Relaxed structures from a DFT study of B2H6 adsorbed on bare rutile SnO2(110)

They can include metastable forms and reference structures, such as a clean host or a free molecule. Learned potentials proposed many of the starting structures, and made any amorphous part.

A slab (B2H6O96Sn48), relaxed in r2SCAN+rVV10 with the first 72 atoms held:
152
Lattice="11.7086 0 0 4.0184 10.9974 0 0 0 34" pbc="T T F"
O 7.163 0.916 5
O 9.784 2.749 5
O 12.405 4.582 5
O 3.318 6.415 5
O 5.939 8.248 5
O 8.56 10.081 5
Sn 5.852 0 6.164
Sn 8.473 1.833 6.164
Sn 11.095 3.666 6.164
Sn 13.716 5.498 6.164
Sn 4.628 7.331 6.164
Sn 7.25 9.164 6.164
O 9.682 0.104 6.285
O 4.644 1.728 6.286
O 12.303 1.937 6.285
O 7.265 3.561 6.286
O 3.216 3.77 6.285
O 9.886 5.394 6.286
O 5.837 5.603 6.285
O 12.507 7.226 6.286
O 8.458 7.436 6.285
O 3.42 9.059 6.286
O 11.079 9.269 6.285
O 6.041 10.892 6.286
Sn 11.706 0 6.57
Sn 2.619 1.833 6.57
Sn 5.24 3.666 6.57
Sn 7.861 5.498 6.57
Sn 10.482 7.331 6.57
Sn 13.104 9.164 6.57
O 7.163 0.916 7.616
O 9.784 2.749 7.616
O 12.405 4.582 7.616
O 3.318 6.415 7.616
O 5.939 8.248 7.616
O 8.56 10.08 7.616
O 11.706 0 8.556
O 2.619 1.833 8.556
O 5.24 3.666 8.556
O 7.861 5.499 8.556
O 10.482 7.332 8.556
O 13.103 9.165 8.556
Sn 7.163 0.916 9.634
Sn 9.784 2.749 9.634
Sn 12.405 4.582 9.634
Sn 3.317 6.415 9.634
Sn 5.939 8.248 9.634
Sn 8.56 10.081 9.634
O 9.226 0.756 9.745
O 5.099 1.077 9.744
O 11.848 2.589 9.745
O 7.72 2.91 9.744
O 2.76 4.421 9.745
O 10.341 4.743 9.744
O 5.381 6.254 9.745
O 12.962 6.576 9.744
O 8.002 8.087 9.745
O 3.875 8.409 9.744
O 10.623 9.92 9.745
O 6.496 10.242 9.744
Sn 1.308 0.916 9.898
Sn 3.929 2.749 9.898
Sn 6.551 4.582 9.898
Sn 9.172 6.415 9.898
Sn 11.793 8.248 9.898
Sn 14.414 10.081 9.898
O 11.706 0 11.166
O 2.619 1.833 11.166
O 5.24 3.666 11.166
O 7.861 5.498 11.166
O 10.482 7.331 11.166
O 13.104 9.164 11.166
O 7.162 0.925 11.718
O 9.784 2.76 11.723
O 12.395 4.586 11.723
O 3.309 6.419 11.718
O 5.936 8.253 11.718
O 8.556 10.085 11.718
Sn 5.851 0.004 12.981
Sn 8.475 1.837 12.99
Sn 11.092 3.669 13.01
Sn 13.711 5.498 12.99
Sn 4.625 7.334 12.981
Sn 7.247 9.168 12.985
O 9.641 0.16 13.133
O 4.682 1.674 13.147
O 12.264 1.994 13.141
O 3.177 3.827 13.133
O 5.793 5.662 13.125
O 8.415 7.497 13.131
O 3.457 9.005 13.147
O 11.038 9.33 13.125
O 6.079 10.839 13.146
Sn 11.703 0.004 13.25
Sn 2.617 1.837 13.25
O 7.301 3.509 13.152
O 9.92 5.345 13.161
Sn 7.854 5.504 13.243
O 12.543 7.175 13.152
Sn 10.48 7.34 13.243
Sn 5.237 3.67 13.25
Sn 13.101 9.169 13.251
O 7.162 0.904 14.325
O 9.782 2.73 14.336
O 12.423 4.577 14.337
O 3.329 6.412 14.325
O 5.941 8.245 14.329
O 8.562 10.077 14.329
O 2.621 1.836 15.269
O 5.224 3.688 15.27
O 7.814 5.542 15.26
O 10.458 7.39 15.26
O 13.088 9.187 15.27
O 15.721 10.996 15.269
Sn 7.158 0.91 16.306
Sn 9.774 2.759 16.334
Sn 12.399 4.594 16.335
Sn 3.325 6.417 16.306
Sn 5.935 8.257 16.311
Sn 8.553 10.088 16.311
O 10.363 4.712 16.43
O 9.174 0.812 16.612
O 5.133 1.026 16.591
O 11.804 2.652 16.576
O 7.737 2.853 16.552
O 2.725 4.49 16.611
O 5.35 6.321 16.637
O 13.01 6.54 16.553
O 7.96 8.149 16.631
O 3.911 8.36 16.591
O 10.572 9.972 16.637
O 6.529 10.194 16.598
Sn 1.298 0.931 16.708
Sn 3.925 2.759 16.718
Sn 6.552 4.58 16.718
Sn 9.168 6.42 16.659
Sn 11.794 8.246 16.719
Sn 14.406 10.088 16.718
O 11.697 0.016 17.885
O 2.607 1.846 17.885
O 5.245 3.663 17.89
O 7.933 5.434 17.872
O 10.516 7.244 17.872
O 13.104 9.158 17.89
H 9.818 2.934 18.571
H 12.215 4.613 18.571
H 10.216 4.918 19.108
B 10.033 3.675 19.503
B 11.446 4.664 19.504
H 11.262 3.422 19.911
H 9.284 3.65 20.417
H 11.726 5.36 20.418

A slab (B2H6O96Sn48), relaxed in r2SCAN+rVV10 with the first 72 atoms held:
152
Lattice="11.7086 0 0 4.0184 10.9974 0 0 0 34" pbc="T T F"
O 7.163 0.916 5
O 9.784 2.749 5
O 12.405 4.582 5
O 3.318 6.415 5
O 5.939 8.248 5
O 8.56 10.081 5
Sn 5.852 0 6.164
Sn 8.473 1.833 6.164
Sn 11.095 3.666 6.164
Sn 13.716 5.498 6.164
Sn 4.628 7.331 6.164
Sn 7.25 9.164 6.164
O 9.682 0.104 6.285
O 4.644 1.728 6.286
O 12.303 1.937 6.285
O 7.265 3.561 6.286
O 3.216 3.77 6.285
O 9.886 5.394 6.286
O 5.837 5.603 6.285
O 12.507 7.226 6.286
O 8.458 7.436 6.285
O 3.42 9.059 6.286
O 11.079 9.269 6.285
O 6.041 10.892 6.286
Sn 11.706 0 6.57
Sn 2.619 1.833 6.57
Sn 5.24 3.666 6.57
Sn 7.861 5.498 6.57
Sn 10.482 7.331 6.57
Sn 13.104 9.164 6.57
O 7.163 0.916 7.616
O 9.784 2.749 7.616
O 12.405 4.582 7.616
O 3.318 6.415 7.616
O 5.939 8.248 7.616
O 8.56 10.08 7.616
O 11.706 0 8.556
O 2.619 1.833 8.556
O 5.24 3.666 8.556
O 7.861 5.499 8.556
O 10.482 7.332 8.556
O 13.103 9.165 8.556
Sn 7.163 0.916 9.634
Sn 9.784 2.749 9.634
Sn 12.405 4.582 9.634
Sn 3.317 6.415 9.634
Sn 5.939 8.248 9.634
Sn 8.56 10.081 9.634
O 9.226 0.756 9.745
O 5.099 1.077 9.744
O 11.848 2.589 9.745
O 7.72 2.91 9.744
O 2.76 4.421 9.745
O 10.341 4.743 9.744
O 5.381 6.254 9.745
O 12.962 6.576 9.744
O 8.002 8.087 9.745
O 3.875 8.409 9.744
O 10.623 9.92 9.745
O 6.496 10.242 9.744
Sn 1.308 0.916 9.898
Sn 3.929 2.749 9.898
Sn 6.551 4.582 9.898
Sn 9.172 6.415 9.898
Sn 11.793 8.248 9.898
Sn 14.414 10.081 9.898
O 11.706 0 11.166
O 2.619 1.833 11.166
O 5.24 3.666 11.166
O 7.861 5.498 11.166
O 10.482 7.331 11.166
O 13.104 9.164 11.166
O 7.163 0.908 11.718
O 9.787 2.746 11.718
O 12.407 4.578 11.718
O 3.324 6.412 11.718
O 5.947 8.246 11.723
O 8.559 10.072 11.723
Sn 8.474 1.83 12.981
Sn 11.096 3.663 12.985
Sn 2.009 5.497 12.981
Sn 4.632 7.333 12.99
Sn 7.251 9.162 13.01
Sn 9.868 10.994 12.99
O 9.642 0.159 13.146
O 4.683 1.673 13.134
O 12.264 1.992 13.145
O 7.304 3.501 13.126
O 3.177 3.826 13.146
O 9.927 5.334 13.131
O 12.55 7.169 13.126
O 3.458 9.004 13.134
O 6.079 10.837 13.141
Sn 2.621 1.83 13.25
Sn 7.863 5.491 13.243
O 5.799 5.656 13.152
Sn 10.488 7.327 13.243
O 8.423 7.486 13.16
O 11.042 9.322 13.151
Sn 4.018 10.994 13.25
Sn 5.242 3.662 13.25
Sn 13.106 9.161 13.251
O 7.163 0.929 14.325
O 9.781 2.753 14.329
O 12.402 4.586 14.329
O 3.305 6.419 14.325
O 5.919 8.253 14.337
O 8.562 10.101 14.337
O 11.702 -0.001 15.269
O 2.621 1.837 15.269
O 5.254 3.645 15.27
O 7.885 5.442 15.26
O 10.528 7.29 15.26
O 13.118 9.144 15.271
Sn 7.166 0.924 16.306
Sn 9.79 2.743 16.311
Sn 12.408 4.574 16.311
Sn 3.309 6.415 16.306
Sn 5.943 8.237 16.334
Sn 8.568 10.073 16.334
O 7.979 8.12 16.432
O 9.191 0.807 16.592
O 5.15 1.022 16.61
O 11.813 2.638 16.599
O 7.771 2.86 16.637
O 2.723 4.472 16.592
O 10.383 4.683 16.632
O 5.332 6.292 16.554
O 12.992 6.511 16.637
O 3.909 8.342 16.61
O 10.605 9.979 16.554
O 6.539 10.18 16.572
Sn 1.317 0.903 16.708
Sn 3.936 2.743 16.718
Sn 6.548 4.585 16.719
Sn 9.174 6.412 16.66
Sn 11.79 8.251 16.719
Sn 14.418 10.072 16.719
O 2.627 1.817 17.885
O 5.239 3.672 17.89
O 7.825 5.589 17.872
O 10.41 7.396 17.872
O 13.097 9.168 17.89
O 4.028 10.984 17.885
H 6.115 8.228 18.57
H 8.517 9.909 18.57
H 8.115 7.926 19.109
B 6.884 8.18 19.502
B 8.298 9.169 19.503
H 7.068 9.422 19.91
H 6.604 7.487 20.418
H 9.045 9.196 20.418

A slab (B2H6O96Sn48), relaxed in r2SCAN+rVV10 with the first 72 atoms held:
152
Lattice="11.7086 0 0 4.0184 10.9974 0 0 0 34" pbc="T T F"
O 7.163 0.916 5
O 9.784 2.749 5
O 12.405 4.582 5
O 3.318 6.415 5
O 5.939 8.248 5
O 8.56 10.081 5
Sn 5.852 0 6.164
Sn 8.473 1.833 6.164
Sn 11.095 3.666 6.164
Sn 13.716 5.498 6.164
Sn 4.628 7.331 6.164
Sn 7.25 9.164 6.164
O 9.682 0.104 6.285
O 4.644 1.728 6.286
O 12.303 1.937 6.285
O 7.265 3.561 6.286
O 3.216 3.77 6.285
O 9.886 5.394 6.286
O 5.837 5.603 6.285
O 12.507 7.226 6.286
O 8.458 7.436 6.285
O 3.42 9.059 6.286
O 11.079 9.269 6.285
O 6.041 10.892 6.286
Sn 11.706 0 6.57
Sn 2.619 1.833 6.57
Sn 5.24 3.666 6.57
Sn 7.861 5.498 6.57
Sn 10.482 7.331 6.57
Sn 13.104 9.164 6.57
O 7.163 0.916 7.616
O 9.784 2.749 7.616
O 12.405 4.582 7.616
O 3.318 6.415 7.616
O 5.939 8.248 7.616
O 8.56 10.08 7.616
O 11.706 0 8.556
O 2.619 1.833 8.556
O 5.24 3.666 8.556
O 7.861 5.499 8.556
O 10.482 7.332 8.556
O 13.103 9.165 8.556
Sn 7.163 0.916 9.634
Sn 9.784 2.749 9.634
Sn 12.405 4.582 9.634
Sn 3.317 6.415 9.634
Sn 5.939 8.248 9.634
Sn 8.56 10.081 9.634
O 9.226 0.756 9.745
O 5.099 1.077 9.744
O 11.848 2.589 9.745
O 7.72 2.91 9.744
O 2.76 4.421 9.745
O 10.341 4.743 9.744
O 5.381 6.254 9.745
O 12.962 6.576 9.744
O 8.002 8.087 9.745
O 3.875 8.409 9.744
O 10.623 9.92 9.745
O 6.496 10.242 9.744
Sn 1.308 0.916 9.898
Sn 3.929 2.749 9.898
Sn 6.551 4.582 9.898
Sn 9.172 6.415 9.898
Sn 11.793 8.248 9.898
Sn 14.414 10.081 9.898
O 11.706 0 11.166
O 2.619 1.833 11.166
O 5.24 3.666 11.166
O 7.861 5.498 11.166
O 10.482 7.331 11.166
O 13.104 9.164 11.166
O 7.18 0.893 11.736
O 9.797 2.723 11.732
O 12.408 4.581 11.732
O 3.305 6.432 11.733
O 5.925 8.263 11.73
O 8.567 10.079 11.733
Sn 5.855 0 13.008
Sn 8.472 1.831 13.003
Sn 11.096 3.665 12.996
Sn 2.008 5.496 13.003
Sn 4.629 7.329 12.996
Sn 7.251 9.164 12.993
O 9.919 5.329 13.145
Sn 0.009 0.006 13.226
O 9.65 0.147 13.233
O 4.692 1.675 13.152
Sn 2.635 1.84 13.231
O 12.272 1.991 13.189
O 7.305 3.502 13.161
O 3.183 3.831 13.163
O 5.797 5.66 13.171
O 12.54 7.172 13.183
Sn 10.469 7.317 13.225
O 8.41 7.487 13.16
O 3.453 9.014 13.221
Sn 13.098 9.154 13.224
O 11.042 9.315 13.201
O 6.08 10.842 13.178
Sn 5.246 3.666 13.26
Sn 7.859 5.493 13.26
O 9.788 2.745 14.35
O 5.926 8.263 14.349
O 7.17 0.913 14.366
O 12.402 4.584 14.36
O 3.31 6.432 14.356
O 8.548 10.087 14.355
O 0.051 0.02 15.312
O 2.678 1.851 15.262
O 5.254 3.661 15.298
O 7.864 5.482 15.3
O 10.441 7.265 15.253
O 13.088 9.11 15.315
Sn 9.783 2.758 16.331
Sn 3.324 6.4 16.342
Sn 5.955 8.229 16.331
Sn 8.557 10.083 16.343
Sn 7.166 0.91 16.36
Sn 12.407 4.578 16.351
Sn 14.426 10.075 16.526
O 9.237 0.761 16.625
Sn 1.398 0.98 16.631
O 11.811 2.603 16.635
O 2.718 4.47 16.645
O 5.337 6.317 16.64
O 7.976 8.146 16.633
Sn 11.706 8.175 16.593
O 10.616 9.943 16.584
O 5.145 1.008 16.666
O 7.777 2.829 16.667
Sn 6.558 4.575 16.749
O 10.389 4.684 16.671
O 13.003 6.554 16.663
O 3.888 8.393 16.709
O 6.498 10.189 16.689
Sn 3.966 2.764 16.762
Sn 9.148 6.392 16.766
O 11.653 0.037 17.943
O 2.623 1.829 17.91
O 5.257 3.674 17.939
O 7.846 5.497 17.941
O 10.486 7.363 17.904
O 13.076 9.218 17.938
H 4.354 10.507 18.65
H 7.238 0.622 18.778
B 12.808 9.58 19.246
H 11.459 9.722 19.485
H 13.031 10.928 19.47
B 11.763 10.963 19.649
H 13.281 8.997 20.173
H 7.543 0.241 20.784
